Calculated properties

[DD-PBE0 on HSE06 geometries] baddeleyite (zirconium dioxide), (Ga_Zr + Ta_Zr) complex, charge +1, spin 1/2, about C1 symmetry, nucleus: Ta with 7 O at 1.95 to 2.26 Å, part of the defect, 4.1 Å from the atom with the most spin (remark: transition-metal guests' couplings missed their lab check; a lower, rearranged state exists; the PAW potential made test molecules' isotropic parts too large; the isotropic part lacks core polarization): ¹⁸¹Ta isotropic hyperfine constant a = 0.76 MHz